Relaxed structures from a DFT study of Li on Al's site next to O on N's site in AlN (P63mc)

They can include metastable forms, forms that only their symmetry keeps from distorting, and reference structures, such as a clean host or a free molecule. Many lattices were held, and may come from another functional. Learned potentials proposed many of the starting structures, and made any amorphous part.

A supercell with the defect (79 Al, 1 Li, 79 N and 1 O atoms, net moment 1 μB), relaxed in HSE06:
160
Lattice="-12.4285 0 0 6.2142 -5.3817 9.9579 -1.5536 13.4542 0" pbc="T T T"
Al -6.216 1.792 0.001
Al -7.761 4.485 0.005
Al -4.66 4.483 0.002
Al -1.558 4.494 0
Al -9.316 7.165 0.005
Al -6.215 7.175 0.002
Al -6.217 12.56 -0.001
N -7.748 -0.893 1.905
N -4.65 -0.894 1.9
N -1.541 -0.904 1.873
N -9.308 1.807 1.907
N -6.207 1.796 1.904
N -3.102 1.792 1.898
N -0.01 1.809 1.905
N -10.875 4.487 1.904
N -7.759 4.49 1.909
N -4.657 4.487 1.903
N -1.559 4.493 1.901
N -9.316 7.166 1.909
N -6.212 7.176 1.903
N -3.109 7.178 1.898
N -0.003 7.18 1.899
N -10.867 9.849 1.905
N -7.764 9.865 1.903
N -4.661 9.867 1.898
N -1.556 9.878 1.873
N -10.872 -0.896 2.129
Al -7.762 0.899 2.488
Al -4.657 0.899 2.49
Al -1.549 0.901 2.485
Al -10.872 0.962 2.48
Al -9.315 3.598 2.488
Al -6.209 3.587 2.493
Al -3.106 3.588 2.49
Al -0.007 3.6 2.489
Al -10.876 6.28 2.489
Al -7.761 6.279 2.5
Al -4.662 6.279 2.496
Al -1.557 6.282 2.49
Al -9.313 8.959 2.49
Al -6.214 8.967 2.494
Al -3.113 8.966 2.485
Al 0.005 8.972 2.485
Al -10.816 11.631 2.479
Al -1.597 11.634 2.519
Al -7.755 11.661 2.487
Al -4.663 11.658 2.486
N -9.315 -1.796 4.388
N -6.207 -1.795 4.388
N -3.101 -1.793 4.383
N -0.005 -1.797 4.402
N -7.764 0.899 4.391
N -4.658 0.896 4.391
N -1.554 0.892 4.385
N 1.553 0.903 4.388
N -9.321 3.593 4.394
N -6.213 3.588 4.394
N -3.107 3.587 4.389
N -0.004 3.592 4.391
N -7.764 6.281 4.407
N -4.663 6.282 4.396
N -1.557 6.281 4.389
N 1.551 6.282 4.393
N -9.319 8.968 4.392
N -6.211 8.966 4.395
N -3.104 8.972 4.382
N -0.005 8.973 4.385
Al -7.759 -0.895 4.977
Al -4.657 -0.898 4.982
Al -1.56 -0.894 4.993
Al 1.559 -0.894 4.974
Al -9.316 1.796 4.975
Al -6.21 1.793 4.98
Al -3.107 1.794 4.98
Al -0.006 1.797 4.977
Al -7.765 4.482 4.979
Al -4.658 4.487 4.985
Al -1.558 4.488 4.983
Al 1.55 4.486 4.977
Al -9.324 7.177 4.979
Al -6.209 7.178 5.006
Al -3.11 7.177 4.986
Al -0.006 7.177 4.978
Al -7.763 9.867 4.983
Al -4.659 9.866 4.985
Al -1.556 9.858 4.992
Al 1.553 9.862 4.977
N -6.218 -3.586 6.874
N -3.103 -3.588 6.876
N 0 -3.588 6.885
N 3.105 -3.589 6.877
N -7.768 -0.896 6.876
N -4.658 -0.9 6.882
N -1.553 -0.898 6.884
N 1.554 -0.898 6.874
N -6.213 1.792 6.881
N -3.105 1.79 6.879
N -0.002 1.793 6.877
N 3.105 1.792 6.876
N -7.77 4.481 6.89
N -4.66 4.479 6.876
N -1.557 4.486 6.882
N 1.55 4.484 6.878
N -9.326 7.174 6.888
N -6.224 7.17 6.92
N -3.108 7.18 6.877
N -0.004 7.177 6.877
Al -7.78 6.272 7.428
Al -6.213 -1.795 7.474
Al -3.106 -1.8 7.482
Al 0.001 -1.795 7.473
Al 3.108 -1.793 7.466
Al -7.768 0.896 7.467
Al -4.658 0.894 7.471
Al -1.554 0.896 7.474
Al 1.551 0.895 7.466
Al -6.205 3.586 7.465
Al -3.109 3.586 7.477
Al -0.006 3.587 7.468
Al 3.098 3.581 7.463
Al -4.651 6.271 7.519
Al -1.561 6.281 7.476
Al 1.541 6.277 7.464
Al -6.215 8.982 7.519
Al -3.112 8.968 7.48
Al -0.001 8.969 7.472
Al 3.111 8.978 7.463
O 4.506 6.189 9.301
N -1.549 -4.482 9.376
N 1.559 -4.483 9.37
N 4.668 -4.495 9.365
N -4.671 -4.381 9.366
N -6.231 -1.771 9.371
N -3.094 -1.777 9.378
N 0.005 -1.794 9.372
N 3.108 -1.793 9.367
N -4.662 0.899 9.372
N -1.547 0.893 9.372
N 1.552 0.895 9.367
N 4.655 0.907 9.367
N -6.222 3.6 9.366
N -3.098 3.561 9.374
N -0.002 3.585 9.368
N 3.097 3.585 9.365
N -4.58 6.218 9.367
N -1.536 6.28 9.373
N 1.551 6.276 9.365
Li -6.203 7.182 9.738
Al 4.65 4.452 9.944
Al 3.076 7.185 9.945
Al -6.196 -3.578 9.952
Al -3.124 -3.595 9.952
Al 3.111 -3.587 9.956
Al -4.661 -0.901 9.956
Al -6.215 1.796 9.954
Al 3.1 1.79 9.956
Al -4.645 4.494 9.953
Al -1.559 4.485 9.955
Al 1.542 4.481 9.956
Al -3.123 7.165 9.95
